Calculated properties

r²SCAN predicts that CuAuTe2Se2 (P2/c) has an electrons per atom (filled shells, Cu 3d) of 9.7, a band centre from the Fermi level (filled shells, Cu 3d) of -2.48 eV, an electrons per atom (filled shells, Au 5d) of 9.5, a band centre from the Fermi level (filled shells, Au 5d) of -4.86 eV, an electrons per atom (filled shells, Te 5s) of 1.9 and a band centre from the Fermi level (filled shells, Te 5s) of -11.43 eV.

r²SCAN+U predicts that Sr2YFe2GaO7 (Cc) has an electrons per atom (filled shells, Ga 4p) of 0.8, a band centre from the valence band top (filled shells, Ga 4p) of -4.97 eV, an electrons per atom (filled shells, O 2p) of 5.2 and a band centre from the valence band top (filled shells, O 2p) of -3.65 eV.

r²SCAN+rVV10 gives beta-mercury(II) sulfide (F-43m, #216) an electrons per atom (filled shells, Hg 5d) of 10, a band centre from the Fermi level (filled shells, Hg 5d) of -6.51 eV, an electrons per atom (filled shells, S 3p) of 5.0 and a band centre from the Fermi level (filled shells, S 3p) of -2.80 eV.

r²SCAN+rVV10 predicts that C12H13B2N (P-1) has an electrons per atom (filled shells, N 2p) of 2.8 and a band centre from the valence band top (filled shells, N 2p) of -6.38 eV.

r²SCAN gives monoclinic Ge1 Sr2 Zn2 (C2/m, #12) an electrons per atom (filled shells, Zn 3d) of 10, a band centre from the Fermi level (filled shells, Zn 3d) of -7.38 eV, an electrons per atom (filled shells, Ge 4s) of 1.7, a band centre from the Fermi level (filled shells, Ge 4s) of -8.22 eV, an electrons per atom (filled shells, Ge 4p) of 4.3 and a band centre from the Fermi level (filled shells, Ge 4p) of -1.96 eV.

r²SCAN gives K3B6O10Br (R3m) an electrons per atom (filled shells, K 3p) of 6.0, a band centre from the valence band top (filled shells, K 3p) of -11.16 eV, an electrons per atom (filled shells, B 2p) of 1.1, a band centre from the valence band top (filled shells, B 2p) of -5.57 eV, an electrons per atom (filled shells, O 2p) of 4.9 and a band centre from the valence band top (filled shells, O 2p) of -3.41 eV.

r²SCAN gives tetragonal Ge1 La1 Mg1 (P4/nmm, #129) an electrons per atom (filled shells, Ge 4p) of 3.6 and a band centre from the Fermi level (filled shells, Ge 4p) of -2.56 eV.

r²SCAN predicts that cubic Cu1 La2 Ru1 (Fm-3m, #225) has an electrons per atom (filled shells, Cu 3d) of 9.7 and a band centre from the Fermi level (filled shells, Cu 3d) of -3.18 eV.

r²SCAN predicts that orthorhombic K2 O12 Te3 Th1 (Pnma, #62) has an electrons per atom (filled shells, Te 5s) of 0.7, a band centre from the valence band top (filled shells, Te 5s) of -9.36 eV, an electrons per atom (filled shells, Te 5p) of 1.3, a band centre from the valence band top (filled shells, Te 5p) of -5.39 eV, an electrons per atom (filled shells, O 2p) of 5.0 and a band centre from the valence band top (filled shells, O 2p) of -2.06 eV.

r²SCAN predicts that orthorhombic Ga2 Te2 Y7 (Imm2, #44) has an electrons per atom (filled shells, Y 4d) of 2.1, a band centre from the Fermi level (filled shells, Y 4d) of -1.77 eV, an electrons per atom (filled shells, Ga 4s) of 1.2, a band centre from the Fermi level (filled shells, Ga 4s) of -6.29 eV, an electrons per atom (filled shells, Ga 4p) of 2.6 and a band centre from the Fermi level (filled shells, Ga 4p) of -1.61 eV.

r²SCAN+rVV10 predicts that orthorhombic Au1 La2 Sb1 (Cmcm, #63) has an electrons per atom (filled shells, La 5d) of 2.1, an electrons per atom (filled shells, La 4f) of 0.2, a band centre from the Fermi level (filled shells, La 4f) of -1.83 eV, an electrons per atom (filled shells, Au 5d) of 9.6, a band centre from the Fermi level (filled shells, Au 5d) of -4.82 eV and an electrons per atom (filled shells, Sb 5s) of 1.5.

r²SCAN predicts that MnFeRhSi (F-43m) has an electrons per atom (filled shells, Mn 3d) of 5.7, a band centre from the Fermi level (filled shells, Mn 3d) of -2.72 eV, an electrons per atom (filled shells, Fe 3d) of 7.0, a band centre from the Fermi level (filled shells, Fe 3d) of -1.84 eV, an electrons per atom (filled shells, Rh 4d) of 8.4 and a band centre from the Fermi level (filled shells, Rh 4d) of -3.68 eV.

r²SCAN+rVV10 gives monoclinic Fr1 I4 K3 (P2/c, #13) an electrons per atom (filled shells, K 3p) of 6.0, a band centre from the valence band top (filled shells, K 3p) of -12.34 eV, an electrons per atom (filled shells, I 5p) of 5.7 and a band centre from the valence band top (filled shells, I 5p) of -0.50 eV.

r²SCAN+rVV10 gives tetragonal Ga4 Mn1 Se8 Zn1 (P-4, #81) an electrons per atom (filled shells, Ga 4p) of 1.7, an electrons per atom (filled shells, Se 4p) of 4.6 and a band centre from the valence band top (filled shells, Se 4p) of -2.41 eV.

r²SCAN+rVV10 gives trigonal Br9 Ca1 Hg2 Rb3 (P-3m1, #164) an electrons per atom (filled shells, Rb 4p) of 6.0, a band centre from the valence band top (filled shells, Rb 4p) of -9.77 eV, an electrons per atom (filled shells, Hg 5d) of 10, a band centre from the valence band top (filled shells, Hg 5d) of -5.77 eV, an electrons per atom (filled shells, Br 4p) of 5.7 and a band centre from the valence band top (filled shells, Br 4p) of -1.40 eV.

r²SCAN+rVV10 gives tetragonal Bi4 Br2 O9 Te2 (P4mm, #99) an electrons per atom (filled shells, Bi 6s) of 1.8, a band centre from the valence band top (filled shells, Bi 6s) of -8.27 eV, an electrons per atom (filled shells, Bi 6p) of 1.3, a band centre from the valence band top (filled shells, Bi 6p) of -3.68 eV, an electrons per atom (filled shells, Te 5s) of 1.4 and a band centre from the valence band top (filled shells, Te 5s) of -8.60 eV.

r²SCAN gives CaPtH6 (R-3m) an electrons per atom (filled shells, Pt 5d) of 8.8, a band centre from the valence band top (filled shells, Pt 5d) of -3.51 eV, an electrons per atom (filled shells, H 1s) of 1.3 and a band centre from the valence band top (filled shells, H 1s) of -3.29 eV.

r²SCAN predicts that rhombohedral Ba3 Ca1 Pt8 (R3m, #160) has an electrons per atom (filled shells, Ba 5p) of 5.9, a band centre from the Fermi level (filled shells, Ba 5p) of -13.50 eV, an electrons per atom (filled shells, Pt 5d) of 9.2 and a band centre from the Fermi level (filled shells, Pt 5d) of -3.09 eV.

r²SCAN+rVV10 predicts that hexagonal Br1 Ca1 H1 S1 (P6_3mc, #186) has an electrons per atom (filled shells, H 1s) of 0.8, a band centre from the valence band top (filled shells, H 1s) of -7.34 eV, an electrons per atom (filled shells, S 3p) of 5.0, a band centre from the valence band top (filled shells, S 3p) of -1.33 eV, an electrons per atom (filled shells, Br 4p) of 5.7 and a band centre from the valence band top (filled shells, Br 4p) of -1.54 eV.

r²SCAN+U predicts that Mn6O7F5 (C2) has an electrons per atom (filled shells, Mn 3d) of 4.8, a band centre from the valence band top (filled shells, Mn 3d) of -3.56 eV, an electrons per atom (filled shells, O 2p) of 5.0, a band centre from the valence band top (filled shells, O 2p) of -3.03 eV, an electrons per atom (filled shells, F 2p) of 5.7 and a band centre from the valence band top (filled shells, F 2p) of -4.97 eV.

r²SCAN+rVV10 predicts that monoclinic Br6 Cs1 Tc1 (C2/m, #12) has an electrons per atom (filled shells, Cs 5p) of 6.0, a band centre from the Fermi level (filled shells, Cs 5p) of -6.86 eV, an electrons per atom (filled shells, Tc 4d) of 5.3, a band centre from the Fermi level (filled shells, Tc 4d) of -2.93 eV, an electrons per atom (filled shells, Br 4p) of 5.3 and a band centre from the Fermi level (filled shells, Br 4p) of -1.79 eV.

r²SCAN gives RbPH2 (C2/c) an electrons per atom (filled shells, Rb 4p) of 6.0, a band centre from the valence band top (filled shells, Rb 4p) of -11.22 eV, an electrons per atom (filled shells, P 3p) of 4.0, a band centre from the valence band top (filled shells, P 3p) of -2.23 eV, an electrons per atom (filled shells, H 1s) of 1.0 and a band centre from the valence band top (filled shells, H 1s) of -6.71 eV.

r²SCAN+rVV10 gives monoclinic Ba6 Bi1 Br3 Sb2 (C2/m, #12) an electrons per atom (filled shells, Sb 5s) of 1.8, a band centre from the valence band top (filled shells, Sb 5s) of -7.45 eV, an electrons per atom (filled shells, Sb 5p) of 5.0, a band centre from the valence band top (filled shells, Sb 5p) of -0.62 eV, an electrons per atom (filled shells, Br 4p) of 5.8 and a band centre from the valence band top (filled shells, Br 4p) of -4.47 eV.

r²SCAN+rVV10 gives monoclinic C6 I17 Nd12 (C2/c, #15) an electrons per atom (filled shells, Nd 5d) of 2.1, an electrons per atom (filled shells, C 2p) of 3.1, an electrons per atom (filled shells, I 5p) of 5.3 and a band centre from the valence band top (filled shells, I 5p) of -3.93 eV.

r²SCAN predicts that Pd6PtAu (C2/m) has an electrons per atom (filled shells, Pd 4d) of 9.3, a band centre from the Fermi level (filled shells, Pd 4d) of -2.50 eV, an electrons per atom (filled shells, Pt 5d) of 8.9, a band centre from the Fermi level (filled shells, Pt 5d) of -2.96 eV, an electrons per atom (filled shells, Au 5d) of 9.7 and a band centre from the Fermi level (filled shells, Au 5d) of -4.05 eV.

r²SCAN predicts that RaGa(BO3)F2 (P63/m) has an electrons per atom (filled shells, Ga 4s) of 0.5, a band centre from the valence band top (filled shells, Ga 4s) of -5.93 eV, an electrons per atom (filled shells, Ga 4p) of 0.7, a band centre from the valence band top (filled shells, Ga 4p) of -3.90 eV, an electrons per atom (filled shells, B 2p) of 1.0 and a band centre from the valence band top (filled shells, B 2p) of -3.63 eV.

r²SCAN gives rhombohedral C1 Co1 In2 La6 (R-3, #148) an electrons per atom (filled shells, In 5s) of 1.3, a band centre from the Fermi level (filled shells, In 5s) of -5.09 eV, an electrons per atom (filled shells, In 5p) of 2.3, a band centre from the Fermi level (filled shells, In 5p) of -1.06 eV, an electrons per atom (filled shells, C 2p) of 3.0 and a band centre from the Fermi level (filled shells, C 2p) of -2.21 eV.

r²SCAN gives rhombohedral B3 In1 O9 Sr3 (R-3, #148) an electrons per atom (filled shells, O 2p) of 5.0 and a band centre from the valence band top (filled shells, O 2p) of -2.34 eV.

r²SCAN+rVV10 gives RuZnSb6 (C2/m) an electrons per atom (filled shells, Ru 4d) of 7.6, a band centre from the Fermi level (filled shells, Ru 4d) of -2.32 eV, an electrons per atom (filled shells, Zn 3d) of 9.9, a band centre from the Fermi level (filled shells, Zn 3d) of -7.63 eV, an electrons per atom (filled shells, Sb 5s) of 1.7 and a band centre from the Fermi level (filled shells, Sb 5s) of -9.38 eV.

r²SCAN predicts that Ca8PtIn2 (C2/m) has an electrons per atom (filled shells, Pt 5d) of 9.5, a band centre from the Fermi level (filled shells, Pt 5d) of -2.93 eV, an electrons per atom (filled shells, In 5s) of 1.7, a band centre from the Fermi level (filled shells, In 5s) of -5.17 eV, an electrons per atom (filled shells, In 5p) of 3.9 and a band centre from the Fermi level (filled shells, In 5p) of -1.10 eV.

r²SCAN predicts that TaNiPt4 (Cmmm) has an electrons per atom (filled shells, Ta 5d) of 3.8, a band centre from the Fermi level (filled shells, Ta 5d) of -4.08 eV, an electrons per atom (filled shells, Ni 3d) of 8.8, a band centre from the Fermi level (filled shells, Ni 3d) of -1.73 eV, an electrons per atom (filled shells, Pt 5d) of 8.9 and a band centre from the Fermi level (filled shells, Pt 5d) of -3.78 eV.

r²SCAN gives tetragonal Al1 In4 Ti5 (P4/mmm, #123) an electrons per atom (filled shells, Al 3p) of 2.4 and a band centre from the Fermi level (filled shells, Al 3p) of -2.87 eV.